Crystal & Space group & Case & Method & Remark & EA [eV] & experiment \\
\hline
Al₆SSe₅ & - & freestanding sheet & DFT-PBEsol & - & 3.97 & - \\
Sn3MgO4 & Amm2 & sheet, 2 layers & PBE+D3(BJ) & doubtful & 2.69 & - \\
CuPt-ordered AlInP₂(112̄0) surface & R3m & 8.0 Å film & DFT-PBE & - & 4.19 & - \\
monoclinic AlGaO₃(100) surface & C2/m & 17.5 Å film & HSE06@PBE & - & 3.19 & - \\
guanajuatite (Bi₂Se₃) & - & (100) surface plane, 17.5 Å film & optB86b-vdW & - & 4.58 & - \\
gallium aluminum arsenide GaAl₂As₃ & - & (100)-cut slab, about 8 Å thick ({110} on the underlying cubic axes) & DFT-PBE & - & 4.10 & - \\
strontium zirconium tin oxide Sr₂ZrSnO₆ & P4/mbm & (100) surface plane, 8.7 Å film & HSE03 & - & 3.34 & - \\
AlBCO & P3m1 & freestanding sheet, 2 layers & DFT (LDA) & doubtful & 3.40 & - \\
MgO & Fm-3m & (001) surface, 6.3 Å film & PBE0@PBE & - & 1.12 & MgO (Fm-3m): electron affinity 0.85 eV \\
Ge₄Se₂SnTe₃(010) surface & Cm & 8.2 Å film & DFT (LDA) & - & 4.26 & - \\
MgAgAs-type GePtTi(110) surface & - & 4.2 Å film & DFT-PBEsol & - & 4.25 & - \\
In₂PSb(112̄0) surface & R3m & 8.7 Å film & DFT-PBE & - & 3.89 & - \\
O'3-NaNiO2 & C2/m & (100) surface, 5.0 Å film & DFT-PBEsol & - & 6.23 & - \\
C₂HfSi(112̄0) surface & P6₃mc & 8.3 Å film & DFT-PBE & - & 2.73 & - \\
antifluorite GeMg₂(111) surface & - & 11.1 Å film & PW91 & - & 2.79 & - \\
CdI2-type GeI2 & P-3m1 & sheet, 1 layer & PBE0@PBE & - & 3.08 & - \\
MgZn2Te3 & Imm2 & (100) surface, 10.9 Å film & HSE06@PBE & - & 3.14 & - \\
GeSc2SeTe3 & Imm2 & (010) surface, 5.9 Å film & DFT-PBE & - & 4.20 & - \\
indium gallium sulfide InGaS₂ & R3m & freestanding sheet, 2 layers & DFT (LDA) & doubtful & 5.01 & - \\
GaSbSe₂Te & - & freestanding sheet & r2SCAN+rVV10 & doubtful & 4.28 & - \\
vacancy-ordered double perovskite Cs2SnCl6 & Fm-3m & (111) surface, 6.2 Å film & revTPSS & - & 3.59 & - \\
Ga₂Li₂SSe₃(010) surface & Cm & 7.9 Å film & DFT-PBEsol & - & 4.28 & - \\
Bi₆S₁₁Sb₂Se & - & freestanding sheet & HSE06@PBE & doubtful & 5.03 & - \\
AlGaPSb(112̄0) surface & R3m & 8.3 Å film & DFT-r2SCAN & - & 4.05 & - \\
Al₂NP(112̄0) surface & R3m & 8.6 Å film & HSE06+D3(BJ) & - & 4.00 & - \\
BiSbTe₃ & R3m & freestanding sheet, 1 layer & vdW-DF-cx & - & 4.35 & - \\
ZrTiN2O & Cc & (010) surface, 8.1 Å film & DFT-PBE & - & 3.94 & - \\
AsGa₂P(112̄0) surface & P3m1 & 5.9 Å film & PBE0@PBE & - & 3.98 & - \\
CSSc₂(112̄0) surface & P3m1 & 5.6 Å film & DFT-HSE06 & - & 2.07 & - \\
zinc phosphide ZnP₂ & - & (001)-cut slab, about 14 Å thick & revTPSS & - & 3.47 & - \\
stishovite (SiO2) & P42/mnm & (100) surface, 8.5 Å film & PBE0@PBE & - & 3.16 & SiO2 (amorphous): electron affinity 0.9 eV (298 K) \\
wurtzite MgTe(101̄0) surface & P6₃mc & 12.0 Å film & HSE06@PBE & - & 3.12 & - \\